First-principles data

A neutral Al-on-In antisite defect in InAlO3 in R3m (supercell size: 35 atoms, reference: pure elements) was studied in SevenNet-l3i5 (machine-learned potential), where its E_form equals -3.07 eV.

A neutral Te vacancy (site 5 of 7) in GeBiSb3Te7 in P3m1 (supercell size: 36 atoms, reference: pure elements) was studied in SevenNet-0 (machine-learned potential) (remark: doubtful: it includes the strain energy of another functional's geometry), where its E_form equals 1.36 eV.